Simulation summary

r2SCAN with HSE06 band edges run on inverse spinel zinc orthostannate (P4122), As_O, on the 8d site with 3 Zn + 1 Sn neighbours at a mean 2.04 Å, in the growth that favours it most, with chemical potentials relative to the elements of 0 eV for As and -2.62 eV for O (remark: a lower state may be missing; not checked against measurements) finished: defect formation energy of the +1 charge state for E_F at the valence band edge = 1.09 eV, defect formation energy of the 0 charge state for E_F at the valence band edge = 3.24 eV, defect formation energy of the -1 charge state for E_F at the valence band edge = 6.22 eV
r2SCAN with HSE06 band edges + a polaron self-interaction correction run on cubic boron nitride (BN) (F-43m), Ag_B, in the growth that favours it most, with chemical potentials relative to the elements of 0 eV for Ag and -1.6 eV for B (remark: not converged with the cell's size; not checked against measurements) finished: defect formation energy of the -1 charge state for E_F at the valence band edge = 14.85 eV
r2SCAN with HSE06 band edges run on monoclinic Al7BN8 (Cm), Mn_Al, an ordered alloy, on the 4b site with 4 N neighbours at a mean 1.90 Å, in the growth that favours it most, with chemical potentials relative to the elements of -0.43 eV for Mn and -2.23 eV for Al (remark: the host itself is unstable; the chemical potentials are unsure; an unsure finite-size correction; not checked against measurements) finished: defect formation energy of the +3 charge state for E_F at the valence band edge = -2.45 eV, defect formation energy of the -3 charge state for E_F at the valence band edge = 14.29 eV
r2SCAN with HSE06 band edges run on MgZn7Se8 (F-43m), Re on Zn's site, an ordered alloy, on the 4b site with 4 Se neighbours at a mean 2.47 Å, with chemical potentials relative to the elements of 0 eV for Re and 0 eV for Zn (remark: an unsure finite-size correction; not checked against measurements) finished: defect formation energy of the +3 charge state for E_F at the valence band edge = 2.23 eV
r2SCAN with HSE06 band edges + a polaron self-interaction correction run on cubic Al3GaP4 (P-43m), Sn_P, an ordered alloy, in the growth that favours it most, with chemical potentials relative to the elements of 0 eV for Sn and -1.05 eV for P (remark: not checked against measurements) finished: defect formation energy of the 0 charge state for E_F at the valence band edge = 2.25 eV
r2SCAN+rVV10 with HSE06 band edges run on alpha-arsenic telluride, Ba_As, on the 4i site with 3 Te neighbours at a mean 2.67 Å, in the growth that favours it most, with chemical potentials relative to the elements of -4.29 eV for Ba and 0 eV for As (remark: a lower state may be missing; not checked against measurements) finished: defect formation energy of the -1 charge state for E_F at the valence band edge = 1.54 eV, formation energy with the Fermi level at midgap = 1.16 eV
r2SCAN+rVV10 with HSE06 band edges run on rhombohedral germanium telluride, N_i, in the growth that favours it most, with chemical potentials relative to the elements of -1.03 eV for N (remark: a lower state may be missing; the defect may not keep this charge in a larger cell; not checked against measurements) finished: defect formation energy of the -4 charge state for E_F at the valence band edge = 4.85 eV, defect formation energy of the -5 charge state for E_F at the valence band edge = 5.66 eV
r2SCAN+rVV10 with HSE06 band edges run on 2H-MoTe2 (P63/mmc), Mg on Mo's site, in the growth that favours it most, with chemical potentials relative to the elements of -1.96 eV for Mg and -0.73 eV for Mo (remark: not checked against measurements) finished: defect formation energy of the +1 charge state for E_F at the valence band edge = 3.13 eV, defect formation energy of the 0 charge state for E_F at the valence band edge = 3.24 eV, defect formation energy of the -1 charge state for E_F at the valence band edge = 3.61 eV, defect formation energy of the -2 charge state for E_F at the valence band edge = 4.46 eV, defect formation energy of the -3 charge state for E_F at the valence band edge = 5.66 eV, defect formation energy of the -4 charge state for E_F at the valence band edge = 7.15 eV
r2SCAN+rVV10 with HSE06 band edges + a hydrogenic model with r2SCAN's band mass run on triclinic Ge4SSe3 (P-1), Br_S, an ordered alloy, in the growth that favours it most, with chemical potentials relative to the elements of -1.08 eV for Br and -0.6 eV for S (remark: not checked against measurements) finished: defect formation energy of the 0 charge state for E_F at the valence band edge = 1.74 eV
r2SCAN with HSE06 band edges run on MgZn3Se4 (P-43m), interstitial Pt, an ordered alloy, in the growth that favours it most, with chemical potentials relative to the elements of -0.18 eV for Pt (remark: a lower state may be missing; not checked against measurements) finished: defect formation energy of the +2 charge state for E_F at the valence band edge = 1.11 eV, defect formation energy of the +1 charge state for E_F at the valence band edge = 1.44 eV, defect formation energy of the 0 charge state for E_F at the valence band edge = 2.15 eV, defect formation energy of the -1 charge state for E_F at the valence band edge = 5.39 eV, defect formation energy of the -2 charge state for E_F at the valence band edge = 8.30 eV, formation energy with the Fermi level at midgap = 2.15 eV
HSE06 run on B-niobium pentoxide (C2/c), Ba_Nb, with the pure elements as reservoirs (remark: a hybrid suits this metal reservoir poorly; not checked against measurements) finished: defect formation energy of the -3 charge state for E_F at the valence band edge = 12.71 eV
r2SCAN with HSE06 band edges run on YAG (YAG) (Ia-3d), Fe_i, in the growth that favours it most, with chemical potentials relative to the elements of 0 eV for Fe (remark: a lower state may be missing; an unsure finite-size correction; not checked against measurements) finished: defect formation energy of the +4 charge state for E_F at the valence band edge = -5.14 eV, defect formation energy of the +3 charge state for E_F at the valence band edge = -4.67 eV
r2SCAN with HSE06 band edges run on cubic Al3As4In (P-43m), Mg_i, an ordered alloy, in the growth that favours it most, with chemical potentials relative to the elements of -0.8 eV for Mg (remark: a lower state may be missing; the guest may have taken a host atom's site; not checked against measurements) finished: defect formation energy of the 0 charge state for E_F at the valence band edge = 3.12 eV
r2SCAN+rVV10 with HSE06 band edges run on Al4Sb3As (P-43m), F on Sb's site, an ordered alloy, in the growth that favours it most, with chemical potentials relative to the elements of -5.22 eV for F and -0.48 eV for Sb (remark: not checked against measurements) finished: defect formation energy of the +2 charge state for E_F at the valence band edge = 2.06 eV, defect formation energy of the +1 charge state for E_F at the valence band edge = 2.50 eV, defect formation energy of the 0 charge state for E_F at the valence band edge = 2.65 eV, defect formation energy of the -1 charge state for E_F at the valence band edge = 4.10 eV, defect formation energy of the -2 charge state for E_F at the valence band edge = 5.42 eV, formation energy with the Fermi level at midgap = 2.65 eV
HSE06 run on α-quartz germanium dioxide (P3121), Cu_Ge, with the pure elements as reservoirs (remark: not converged with the cell's size; not checked against measurements) finished: defect formation energy of the +2 charge state for E_F at the valence band edge = 3.29 eV, defect formation energy of the -1 charge state for E_F at the valence band edge = 9.46 eV, defect formation energy of the -2 charge state for E_F at the valence band edge = 13.45 eV
r2SCAN with HSE06 band edges run on monoclinic Al7GaN8 (Cm), Re_Ga, an ordered alloy, in the growth that favours it most, with chemical potentials relative to the elements of 0 eV for Re and -0.27 eV for Ga (remark: an unsure finite-size correction; not checked against measurements) finished: defect formation energy of the +4 charge state for E_F at the valence band edge = -1.38 eV, defect formation energy of the +3 charge state for E_F at the valence band edge = -1.25 eV, defect formation energy of the -3 charge state for E_F at the valence band edge = 19.82 eV, defect formation energy of the -4 charge state for E_F at the valence band edge = 25.60 eV